The (110) surface of PtNiSi [F-43m] (7.8 Å film) was studied in PET-OMat-S (machine-learned potential), where its surface energy equals 1.5 J/m². Within PBE, Cu3Au-type AuAg3 is found to have a density of states within about 0.2 eV of the Fermi level of 0.275 states/eV per atom. Within PBE+D3(BJ), a nanosheet of SnTaTe4 [P2/m] (thickness of 2 layers) is found to have a cleavage energy of 0.5 J/m². Within PBE+D3(BJ), TaInS2Se2 [Pm] is found to have a lattice constant a of 5.830 Å, a lattice constant b of 3.606 Å and a lattice constant c of 6.678 Å. Within LDA, a neutral W-site vacancy in WNbS2Se2 [P3m1] (24-atom simulation cell, with respect to the elemental phases) (remark: doubtful: it includes the strain energy of another functional's geometry) is found to have a defect formation energy of 5.1 eV. Within r2SCAN, In3TiO6 [R3] (remark: doubtful: it includes the strain energy of another functional's geometry) is found to have an energy of mixing from Ti2O3 and In2O3 in the R-3c structure of 57.34 meV/atom. Within PBE, the (0001) surface of hexagonal La2O3 [P-3m1] (18.6 Å film) is found to have an ionization potential of 5.5 eV. A neutral B-site vacancy (site 5 of 6) in WNbB4 [P-6m2] (simulation box of 48 atoms) was studied in PBE, where its mean outward shift of the defect site's first shell of neighbours equals -0.078 Å and its largest shift of a host atom equals 0.078 Å. Within PET-OMat-S (machine-learned potential), the (100) epsilon-InAu3 surface (7.1 Å slab) is found to have a surface energy of 0.5 J/m². Within PET-OMat-S (machine-learned potential), a neutral Rh-site vacancy in Al5Rh4Ir [P4/m] (30-atom simulation cell, with respect to the elemental phases) is found to have a defect formation energy of 2.1 eV. Within PBE0@PBE, a sheet of GeH [P-3m1] (2 layers) is found to have a calculated band gap of 2.6 eV. A neutral Sn-site vacancy (site 7 of 9) in ordered Sn0.9Si0.1 [Cm] (simulation box of 30 atoms) was studied in PBEsol, where its mean outward shift of the defect site's first shell of neighbours equals -0.631 Å and its largest shift of a host atom equals 0.675 Å.